At the binary-encounter-Bethe (BEB) theory on G0W0 levels//ωB97X-D3(BJ) level, gaseous ZrMe2 (name: dimethylzirconium) (remark: not checked against measurements; a ground state's spin is unsure) shows a total electron impact ionisation cross-section at 50 eV of 13.7 Å², a total electron impact ionisation cross-section at 70 eV of 13.7 Å², a total electron impact ionisation cross-section at 100 eV of 12.9 Å², a total electron impact ionisation cross-section at 200 eV of 9.78 Å², a total electron impact ionisation cross-section at 500 eV of 5.55 Å² and a total electron impact ionisation cross-section at 1000 eV of 3.32 Å². According to r²SCAN molecular dynamics, one impact of a neutral 50 eV Ar atom on Si(111), with one H on each top Si atom, after 7.8 exchanges per nm² of H for F (incident along the normal, aimed at a point 0.1 Å from the highest Si atom, on a line that passes 0.10 Å from F 1.6 Å above the top and 0.10 Å from Si at the top, slab at 0 K, depths below the host's highest atom, negative above it) (remark: one trajectory, not a mean) has a slab kinetic energy at 0.8 fs of 0.00 eV, a slab kinetic energy at 5 fs of 0.00 eV, a slab kinetic energy at 9.2 fs of 0.04 eV, a slab kinetic energy at 13.5 fs of 1.90 eV, a slab kinetic energy at 17.2 fs of 10.77 eV and a slab kinetic energy at 20.7 fs of 20.24 eV. At the RPBE-D3//r²SCAN+rVV10 level, CF2 on a hydroxylated MgO(111) slab, bridging OH density 13.1 nm⁻² (coverage 1.09 per nm², reacted: split into CHOF (with OH from the surface, unbound) and F (on Mg), 1 C-F bond opened) (remark: not checked against measurements; other products may be lower) shows a reactive chemisorption energy, gas-phase reference (negative = exothermic) of -2.30 eV. At the DFT (r2SCAN) level, Rh monovacancy diffusion within the plane of the Σ3(111)[1-10] STGB in RhAl (CsCl prototype) (remark: not checked against measurements) shows a ΔE_seg (reference: same defect in bulk RhAl, negative = segregation favored) of -0.12 eV.